DFT results

Task: estimate the GGA-PBEsol result for Si4 Ti3 Zr1 (space group #25) (remark: doubtful).
Answer: density of electronic states g(E) within roughly 0.2 eV on either side of the Fermi level 0.477 states/eV per atom

Task: estimate the GGA-PBEsol result for Si4CGe3 (space group Amm2) (remark: doubtful).
Answer: density of electronic states g(E) within roughly 0.2 eV on either side of the Fermi level 0.134 states/eV per atom

Q: What does GGA-PBEsol give for B2 TiOs (space group #221)?
A: The density of electronic states g(E) within roughly 0.2 eV on either side of the Fermi level is 0.193 states/eV per atom and the Fermi velocity averaged over the Fermi surface is 7.755 10⁵ m/s.

Task: estimate the optB88-vdW result for body-centered cubic Al.
Answer: density of electronic states g(E) within roughly 0.2 eV on either side of the Fermi level 0.428 states/eV per atom, Fermi velocity averaged over the Fermi surface 16.98 10⁵ m/s and ΔE vs. HCP 61.38 meV/atom

Task: estimate the r2SCAN meta-GGA result for Bi2 Co1 Ir1 O6 (space group #99).
Answer: density of electronic states g(E) within roughly 0.2 eV on either side of the Fermi level 0.387 states/eV per atom, spin polarization around the Fermi energy -70.74 % and highest spin moment of any atom 2.702 μ_B

Q: What does DFT-LDA give for hcp Ru (space group #194)?
A: The density of electronic states g(E) within roughly 0.2 eV on either side of the Fermi level is 0.750 states/eV per atom and the Fermi velocity averaged over the Fermi surface is 7.150 10⁵ m/s.

Task: estimate the GGA-PBEsol result for Nb4AsP3 (space group C2) (+3% uniaxial strain along [010]) (remark: doubtful).
Answer: density of electronic states g(E) within roughly 0.2 eV on either side of the Fermi level 0.145 states/eV per atom

Task: estimate the GGA-PBEsol result for Au1 Cu1 In1 (space group #216) (fixed AuAgIn cell).
Answer: density of electronic states g(E) within roughly 0.2 eV on either side of the Fermi level 0.428 states/eV per atom, orientationally averaged unscreened plasma frequency 7.664 eV and (ρλ)_avg over directions 9.215 10⁻¹⁶ Ω m²